Formula	Symmetry	Case	Functional	DOS within ~0.4 eV of E_F [states/eV per atom]	Spin polarization near the Fermi level [%]	Total magnetization of the cell [μ_B]	Highest spin magnetic moment among all atomic sites [μ_B]
HfTiMn4	F-43m	V substituting for Ti, 1 in 4	GGA-PBEsol	1.288	16.78	9.319	0.694